{"formula": "Ta2ZrC3(010) surface", "sg": "Pmmn", "case": "4.6 Å thin film", "xc": "rev-vdW-DF2", "N(E) within ~0.2 eV of E_F [states/eV per atom]": 0.362}